Calculations on InP (F-43m) with Sc replacing 1.56% of the In atoms (3.1×10²⁰ cm⁻³) (regular array of uncharged dopant atoms, r2SCAN+rVV10-optimized cell of the undoped host, spin-orbit effects omitted) with LAK on r²SCAN geometries (remark: not checked against measurements) yield a mean height above the valence-band top of the Sc d level resonant with the conduction band of 2.45 eV, a lower edge of the Sc d level in the conduction band relative to the VBM of 2.25 eV, a maximum energy of the Sc d band within the conduction band (VBM = 0) of 2.90 eV, an electron filling of the scandium d level resonant with the conduction band of 0.0 % and a proportion of the scandium d level in the conduction band residing on scandium of 54 %.